DFT results

Formula & Symmetry & Method & V/N [A^3/atom] \\
\hline
BaHf$_2$O$_6$Pb & Pmm2 & r2SCAN & 14 \\
MnNi$_4$Pd$_2$Pt & P4/mmm & r2SCAN & 13 \\